First-principles data

At the DD-r²SCAN level, Ta on Ga's site in β-Ga2O3 (space group C2/m) (on the Ga site with 6 O neighbours at a mean 2.00 Å, net spin 0 μB at charge +2 and 1 μB at charge +1) shows a transition level above valence band (+2/+1) of 4.46 eV and a transition level below conduction band (+2/+1) of 1.08 eV.

According to r2SCAN meta-GGA, an In atom (neighbours O at 2.11, 2.14, 2.22, 2.25, 2.28 and 2.29 Å; nearest metal Ga at 3.14 Å; 2.23 Å from the defect) at an O vacancy (charge +2; the missing O was bonded to 2 In and 1 Ga; nearest metals In at 2.2 Å, In at 2.2 Å, Ga at 2.9 Å, In at 3.1 Å and Ga at 3.2 Å) in amorphous indium gallium oxide with an atomic In:Ga ratio of 2:1 (remark: such values missed their lab check, which had only other elements; a learned potential made the glass) has a quadrupole coupling C_Q of ¹¹⁵In of 189 MHz and a field-gradient asymmetry η of 0.73.